Simulation summary

We ran PBEsol on a rutile (101) TiO₂/SnO₂ SL (alternating layers 2 and 1 cation planes thick, mechanically free) (remark: not checked against measurements; the rutile cell can't hold a distortion that may lower it) and found that its energy relative to 0.667 rutile TiO2 + 0.333 rutile SnO2 is 68.7 meV per formula unit.